Computed values

Crystal; System; Method; Remark; Result
reaction Zn(C2H5)2* → Zn(C2H5)* + C2H5* on Ru(0001) precovered with 3.1 Me-amd per nm²; 1.59 nm² cell, Me-amd: N,N'-dimethylacetamidinate; RPBE//rev-vdW-DF2; the reactant is unbound in this method, so this means little; activation energy (Ea) relative to the adsorbed reactant state 0.34 eV
reaction Ni(EtCp)2* → Ni(cyclo[C(CHCH3)CHCHCHCH])(EtCp)* + H* on Ni/Si-terminated NiSi(111) precovered with 3.9 CH3 per nm²; 1.54 nm² cell; optB88-vdW//rev-vdW-DF2; the same calculation in rev-vdW-DF2 missed its lab check on clean surfaces' barriers; "activation energy (Ea) relative to the adsorbed reactant state 0.95 eV; transition-state destabilization relative to the clean surface, both energies referenced to the gas (positive = less stable) 0.51 eV"
Ni(CH2CHCH2)2* → Ni(CH2CHCH2)(CH2CCH2)* + H* step on Ni-terminated δ-Ni2Si(100), indexed with b < a < c, at an I precoverage of 4.8 nm⁻²; 1.05 nm² cell; optB88-vdW//rev-vdW-DF2; "the same calculation in rev-vdW-DF2 missed its lab check on clean surfaces' barriers; close to its periodic image, so may depend on the cell's size; the barrier may be too high, as the path starts above the reactants' lowest state; the layer rearranges into a higher form than its reference, and a lower one may exist"; activation energy (Ea) relative to the adsorbed reactant state 1.78 eV
loss of one H atom from adsorbed HCOOH to the Mo(110) surface, leaving HCOO* and H*, at a N(CH3)2 precoverage of 2.7 per nm²; 1.12 nm² cell; optB88-vdW//rev-vdW-DF2; the same calculation in rev-vdW-DF2 missed its lab check on clean surfaces' barriers; "activation energy (Ea) relative to the adsorbed reactant state 0.44 eV; reverse activation energy relative to the separately adsorbed products 1.84 eV; transition-state destabilization relative to the clean surface, both energies referenced to the gas (positive = less stable) -0.14 eV"